First-principles data

| formula | space group | case | functional | calculated E_g [eV] | observed |
|---|---|---|---|---|---|
| TaMo3 | Fm-3m | - | DFT-PBEsol | 0.00 | - |
| zinc-blende AlAs | F-43m | +0.75% biaxial strain in the (110) plane | DFT-HSE06 | 2.04 | unstrained AlAs (F-43m): band gap = 2.17 eV (300 K, indirect) |
| HfZr4Ga | P4/mmm | - | WC | 0.00 | - |
| CuIn3P2Se2 | P-4m2 | - | HLE17 | 0.39 | - |
| Na2TlBiI4Br2 | P1 | - | MN15-L | 2.77 | - |
| Mo2RhPt | Pmmm | - | rSCAN | 0.00 | - |
| lithium tetrathioantimonate | P-43m | - | DFT-r2SCAN | 1.63 | - |
| Ta2TiCo9 | P-3m1 | biaxially strained by -3% in the (0001) plane | DFT-HSE06 | 0.00 | - |
| trihafnium tetranitride | R-3m | - | DFT-PBEsol | 0.98 | Hf3N4 (cubic (c-Hf3N4), I-43d): band gap = 1.8 eV |
| Al3InP3As | Pmm2 | - | DFT-HSE06 | 2.10 | - |
| Be2F3I | Cm | - | CAM-B3LYP | 8.79 | - |
| Sr2IrCd | Cm | - | HISS | 0.00 | - |